Simulation summary

rev-vdW-DF2 predicts that H2 on the Al-terminated (110) surface of γ-TiAl bearing 11.0 Cl atoms per nm² (slab area 1.37 × 10⁻¹⁴ cm² per cell) (remark: the surface itself rearranges; the layer rearranges into a lower form than its reference; may include a further rebuilding of the surface; the layer is metastable) has a d(H–H) in the adsorbate of 0.75 Å.